Simulation summary

At the r2SCAN+rVV10 level, the reaction Si-C + H2 → Si-H + H-C of one molecule with one Si-C bond in amorphous hydrogenated silicon carbonitride (a-SiCN:H) containing 21 at.% hydrogen (Si$_{46}$N$_{32}$C$_{26}$H$_{28}$ model) (at one 2.09 Å bond picked for a low transition state, with the attacked Si bonded to 2 N and 2 C, and the leaving C to 1 H and 3 Si at angles of 101°, 111° and 129° to the bond) (remark: the glass is a bond-switching model; other bonds change too; this glass's gap and easiest reactions may be those of defects) shows a ZPE correction to the TS energy (relative to the gas-phase molecule and the empty glass) of 0.15 eV. At the r2SCAN+rVV10 level, the reaction O-Co(C5H5)* + NH3 → O-Co(NH2)* + CpH (co-reactant's ligand exchange; following O-H* + CoCp2 → O-Co(C5H5)* + CpH; the grafted Co is bonded to one O and one OH of the surface) on α-cristobalite SiO2(101) with 4.9 single silanols per nm² (1.63 nm² cell) (remark: its electronic state is in doubt; the reference surface isn't in its lowest form) shows a ZPE correction to the transition state energy, referenced to the separated reactants of 0.07 eV, a ΔE$_{ZPE}$ of adsorption, prior to reaction of 0.16 eV and a zero-point vibrational contribution to the energy of reaction, from isolated reactants to isolated products of -0.03 eV.